1. tetragonal Cr2 Ga1 Ge1 [P$\bar{4}$m2]: DFT (r2SCAN) net spin moment 0.60 μ_B/atom
2. cubic Ba1 Na1 O6 Os1 Re1 [F$\bar{4}$3m]: hybrid DFT (HSE06) net spin moment 0.00 μ_B/atom
3. tetragonal Hf1 Mg1 Zn2 [P4/mmm]: DFT (r2SCAN) net spin moment 0.00 μ_B/atom
4. orthorhombic nickel monosilicide (NiSi) [Pmmn]: DFT (r2SCAN) net spin moment 0.00 μ_B/atom
5. rhombohedral C1 Cu1 [R$\bar{3}$m]: r2SCAN+rVV10 net spin moment 0.00 μ_B/atom
6. tetragonal Ba3 O5 Zr1 [P$\bar{4}$n2]: DFT (r2SCAN) net spin moment 0.00 μ_B/atom
7. Al2Te3 [P21/m]: r2SCAN+rVV10 net spin moment 0.00 μ_B/atom
8. orthorhombic Si3 Sr1 W5 [Cmmm]: DFT (r2SCAN) net spin moment 0.00 μ_B/atom
9. monoclinic Nb1 Pt3 Si1 [C2/m]: DFT (r2SCAN) net spin moment 0.00 μ_B/atom
10. Ba4CoFeN4 [P4/mmm]: DFT (r2SCAN) (remark: the magnetic order is undecided) net spin moment 0.49 μ_B/atom
11. cubic SrVO3 [Pm-3m]: r2SCAN+rVV10 (remark: the magnetic order is undecided) net spin moment 0.20 μ_B/atom
12. triclinic S14 Se2 W3 [P1]: r2SCAN+D4 net spin moment 0.00 μ_B/atom
13. orthorhombic Ga1 Sb1 Si2 [Pmm2]: r2SCAN+rVV10 net spin moment 0.00 μ_B/atom
14. cubic C2S (Ca$_{2}$SiO$_{4}$) [Fd$\bar{3}$m]: DFT (r2SCAN) net spin moment 0.00 μ_B/atom
15. hexagonal As1 I2 Rb1 Sr2 [P6$_{3}$/mmc]: DFT (r2SCAN) net spin moment 0.00 μ_B/atom
16. rhombohedral Pt2 S4 Si1 [R$\bar{3}$m]: r2SCAN+rVV10 net spin moment 0.00 μ_B/atom
17. TiSi3 [Cmcm]: DFT (r2SCAN) net spin moment 0.00 μ_B/atom
18. rhombohedral Al4 Co2 Mn1 [R$\bar{3}$m]: DFT (r2SCAN) net spin moment 0.00 μ_B/atom
19. Au2ScRuO6 [Imma]: DFT (r2SCAN) (remark: the magnetic order is undecided) net spin moment 0.00 μ_B/atom
20. orthorhombic Fe2 Nb4 O13 [Cmmm]: DFT (r2SCAN) net spin moment 0.00 μ_B/atom
21. rhombohedral Al2 Mg1 Mn1 O6 [R$\bar{3}$]: DFT (r2SCAN) net spin moment 0.00 μ_B/atom
22. monoclinic Mg6 O9 Ti2 [C2/m]: r2SCAN+U net spin moment 0.00 μ_B/atom
23. orthorhombic Fe5 Ga1 Ni1 Rh3 [Amm2]: DFT (r2SCAN) net spin moment 1.84 μ_B/atom
24. tetragonal Ga1 O4 Zr1 [I4/mcm]: DFT (r2SCAN) (remark: the magnetic order is undecided) net spin moment 0.17 μ_B/atom
25. In3C2 [P4/mmm]: DFT (r2SCAN) net spin moment 0.00 μ_B/atom
26. hexagonal In1 N3 Ti3 [P6$_{3}$/mmc]: DFT (r2SCAN) (remark: the magnetic order is undecided) net spin moment 0.00 μ_B/atom
27. hexagonal Cr1 Fe1 O5 Sr2 [P6$_{3}$/mmc]: r2SCAN+U net spin moment 0.00 μ_B/atom
28. tetragonal Cu2 O3 Sr1 [I4$_{1}$/amd]: r2SCAN+U net spin moment 0.00 μ_B/atom
29. trigonal Al1 Fe1 Sb1 [P3m1]: r2SCAN+rVV10 (remark: the magnetic order is undecided) net spin moment 0.82 μ_B/atom
30. ZnMn4O5 [I-4]: r2SCAN+U net spin moment 0.00 μ_B/atom
31. monoclinic Ni1 S3 Te1 V1 [P2/m]: r2SCAN+rVV10 (remark: the magnetic order is undecided) net spin moment 0.05 μ_B/atom
32. orthorhombic Cu5 Zr3 [Cmcm]: DFT (r2SCAN) net spin moment 0.00 μ_B/atom